First-principles data

| compound | space group | functional | result |
|---|---|---|---|
| K₃LaSb₂O₆ | P-3m1 | r²SCAN shifted to the HSE06 gap | refractive index extrapolated to infinite wavelength 1.85; high-frequency dielectric constant ε∞ 3.42; refractive index at 589 nm 1.90; optical anisotropy Δn in the long-wavelength limit 0.073; optical birefringence at 589 nm 0.093; Abbe's number 21 |
| HfZrSnC (hafnium zirconium tin carbide) | P-3m1 | DFT (r2SCAN) | V/N 18 Å³/atom |
| Ba2CuTe2F2 | P-4m2 | r²SCAN+rVV10 | imaginary part of the interband dielectric function at 3 eV 1.1; imaginary part of the interband dielectric function at 5 eV 7.0 |
| NiPdO₃ (nickel palladium oxide) | R-3 | r²SCAN+U | pressure coefficient of the band gap dE_g/dP 5.5 meV/GPa; calculated ∂Eg/∂(ln V) -1.09 eV; calculated direct-gap volume deformation potential aV -0.84 eV; logarithmic volume derivative of the magnetic moment 0.07; B 199 GPa |
| MgPd2Ga4 | P42/mnm | DFT (r2SCAN) | imaginary part of the interband dielectric function at 3 eV 13; imaginary part of the interband dielectric function at 5 eV 5.7 |
| NiAs-type CrSb | P63/mmc | DFT (r2SCAN) | shortest Cr–Cr bond length 2.77 angstrom; NN Cr–Sb separation 2.78 angstrom |
| Ti₅VC₅ (titanium vanadium carbide) | C2/m | DFT (r2SCAN) | number of electrons in occupied 3d states per Ti atom 2.8; mean energy of the filled titanium 3d states measured from the Fermi level -2.99 eV; number of electrons in occupied 3d states per V atom 3.7; mean energy of the filled vanadium 3d states measured from the Fermi level -3.37 eV; number of electrons in occupied 2p states per C atom 3.4; mean energy of the filled carbon 2p states measured from the Fermi level -3.63 eV |
| Ba₃CdTc₂O₉ (barium cadmium technetium oxide) | P-3m1 | DFT (r2SCAN) | mh* (ab plane) 2.5 m₀; hole eff. mass (c direction) 20 m₀ |
| ZnMo₂O₄ (zinc molybdenum oxide) | P1 | r²SCAN+U | single-crystal elastic constant C44 54.2 GPa; single-crystal elastic constant C55 49.8 GPa; single-crystal elastic constant C66 44.4 GPa; single-crystal elastic constant C14 -4.1 GPa; single-crystal elastic constant C15 1.0 GPa; single-crystal elastic constant C16 -4.6 GPa |
| Tc₃Se₄Cl | P-1 | r²SCAN+rVV10 | average Bader volume per Tc atom 13.3 Å³; average Bader volume per Se atom 26.6 Å³; average Bader volume per Cl atom 28.9 Å³ |
| NpBr4Cl2 | P-1 | r²SCAN+rVV10 | Np-projected spin moment magnitude from a calculation with spin-orbit coupling 1.35 μB |
| NaAl5Ti2O12 | Pbam | DFT (r2SCAN) | Ti NQCC (absolute value) 8.80 MHz; max. NQR freq. (Ti) 1.88 MHz |